Calculated properties

## trigonal H₈TiN₂F₆ (space group No. 164), at 2 GPa
HSE06+D3 results
theoretical bandgap energy: 7.2 eV